Calculated properties

ordered Sn$_{0.5}$Ge$_{0.5}$Se$_{0.5}$Te$_{0.5}$ (No. 160) by DFT-r2SCAN -> lattice constant a 4.206 Å, lattice constant c 22.06 Å
magnesium metasilicate post-perovskite, Pt replacing Si (Pt$_\text{Si}$), 1 in 6 by DFT-HSE06 -> lattice constant a 2.741 Å, lattice constant b 9.159 Å, lattice constant c 6.739 Å, mean distance from the doped site to its 6 nearest neighbours 1.980 Å, change in volume per atom 4.686 %
Ca5S4Se (C2/m), (010) surface, 8.0 Å film by DFT-r2SCAN -> surface energy 0.98 J/m²
Nb2C (Pnma) by DFT-r2SCAN -> lattice constant a 10.97 Å, lattice constant b 3.093 Å, lattice constant c 4.977 Å, density 7.780 g/cm³, mean distance to the nearest neighbour 2.180 Å, shortest distance between two atoms 2.180 Å [experiment: Nb2C (hexagonal): density = 7.8 g/cm³ (298 K)]
Ca$_{2}$In$_{3}$ (No. 43), Mg replacing In (Mg$_\text{In}$) (site 1 of 2), 1 in 18 by r2SCAN+SOC -> density of states within about 0.4 eV of the Fermi level 0.468 states/eV per atom
CuOSSc (No. 129), (100) face, 12.6 Å film by DFT-PBEsol -> calculated band gap 1.28 eV
AuPd$_{3}$Sn, (001) thin film, about 9 Å thick (on the ordered crystal's own axes) by mTASK -> density of states within about 0.2 eV of the Fermi level 0.411 states/eV per atom
La3Au8Al3 (P-1), neutral Au vacancy (site 3 of 4), 28-atom cell by SOGGA -> density of states within about 0.4 eV of the Fermi level 0.557 states/eV per atom
Pd$_{3}$Ti$_{2}$ (No. 63), (110) face, 8.9 Å film by DFT-HSE06 -> calculated band gap 0.00 eV
AlY$_{3}$ (No. 221), (111) face, 10.9 Å film by LDA (VWN) -> density of states within about 0.2 eV of the Fermi level 1.469 states/eV per atom
Pt$_{2}$Ta (No. 63), (001) face, 11.8 Å film by DFT-r2SCAN -> mean distance to the nearest neighbour 2.686 Å, distance between the film's outermost nuclei 9.454 Å, shortest distance between two atoms 2.675 Å
ordered Mg$_{0.2}$Cd$_{0.4}$Hg$_{0.4}$Te (No. 44), (010) face, 6.9 Å film by DFT-r2SCAN -> electron affinity 3.89 eV